Calculated properties

WC predicts that the (001) monoclinic Cr₃Rh₄ surface [No. 12] (11.6 Å thin film) has a work function of 4.0 eV.
DFT-HSE06 gives the (010) monoclinic La₃Rh₂In₃ surface [No. 12] (9.6 Å thin film) a work function of 3.4 eV.
r2SCAN+D3(BJ) gives a sheet of Cu2TeBr6 [R-3] (2 layers) an electron affinity of 4.5 eV.
r2SCAN+D3(BJ) predicts that a neutral missing Ta atom (v_Ta) in orthorhombic NaBaTa₂O₆ [No. 65] (30-atom supercell) has a density of states within about 0.4 eV of the Fermi level of 0.598 states/eV per atom.
DFT-PBEsol gives the (112̄0) rhombohedral BaOsF₆ surface [No. 166] (3.8 Å thin film) a work function of 4.9 eV.
DFT-PBEsol gives monoclinic ordered Mg₀.₂₅Cd₀.₂₅Zn₀.₅Se [No. 8] a volume of 25 Å³ per atom.
DFT-PBEsol gives P substituting for N in VTi3C3N [R3m] (1 in 4) a substitution energy of 3.6 eV.
DFT-r2SCAN predicts that the (101̄1) rhombohedral V₇W₆ surface [No. 166] (8.4 Å thin film) has a mean distance to the nearest neighbour of 2.501 Å, a distance between the film's outermost nuclei of 7.746 Å and a shortest distance between two atoms of 2.151 Å.